First-principles data

Within DFT (r2SCAN), monoclinic PbSnSrRb$_{2}$Se$_{4}$ (Cm) (remark: doubtful) is found to have a hole mass (harmonic mean over directions) of 0.809 m_e. trigonal MgLiNaS$_{2}$ (P3m1) was studied in DFT (PBEsol) (remark: doubtful), where its hole mass (harmonic mean over directions) equals 1.000 m_e. Within HSE06+D3(BJ), monoclinic Bi$_{2}$MgF$_{8}$ (C2/m) is found to have a hole mass (harmonic mean over directions) of 1.719 m_e, a shear modulus (Hill average) of 26.75 GPa, a Young's modulus (Hill average) of 71.29 GPa, a highest zone-centre vibration of the computed cell of 541.4 cm⁻¹ and a Poisson's ratio (Hill average) of 0.333. Within DFT (PBEsol), orthorhombic AlAgSeTe (I2$_{1}$2$_{1}$2$_{1}$) is found to have a hole mass (harmonic mean over directions) of 0.303 m_e, a shear modulus (Hill average) of 17.28 GPa, a Young's modulus (Hill average) of 46.84 GPa, a Poisson's ratio (Hill average) of 0.355 and a longitudinal speed of sound in a polycrystal of 3.820 km/s. tetragonal ThCs$_{2}$Br$_{5}$I (I4mm) was studied in vdW-DF-cx (remark: doubtful), where its hole mass (harmonic mean over directions) equals 1.272 m_e. trigonal ZnAt$_{2}$ (P-3m1) was studied in LDA (VWN), where its hole mass (harmonic mean over directions) equals 0.452 m_e. Within r2SCAN+D3(BJ), Al2S2Se (C2/m) is found to have a hole mass (harmonic mean over directions) of 0.656 m_e. Within rVV10, monoclinic W$_{2}$TiO$_{8}$ (C2/m) (remark: doubtful) is found to have a hole mass (harmonic mean over directions) of 1.635 m_e. Within SCAN+rVV10, orthorhombic SnCdGeO$_{4}$ (Pmc2$_{1}$) is found to have a hole mass (harmonic mean over directions) of 0.788 m_e. Within DFT (PBEsol), half-Heusler BiFeNb (F-43m) is found to have a hole mass (harmonic mean over directions) of 0.947 m_e, a shear modulus (Hill average) of 62.09 GPa, a Young's modulus (Hill average) of 165.4 GPa, an elastic constant C11 of 300.5 GPa and an elastic constant C12 of 95.25 GPa. tetragonal Rb$_{2}$SO$_{2}$F$_{4}$ (I4/mmm) was studied in DFT (r2SCAN) (remark: doubtful), where its hole mass (harmonic mean over directions) equals 8.766 m_e. Within DFT (LDA), tetragonal InCuBe$_{2}$Te$_{4}$ (I-42m) is found to have a hole mass (harmonic mean over directions) of 0.213 m_e, a shear modulus (Hill average) of 29.73 GPa, a Young's modulus (Hill average) of 76.48 GPa, an elastic constant C11 of 86.17 GPa and an elastic constant C12 of 45.50 GPa.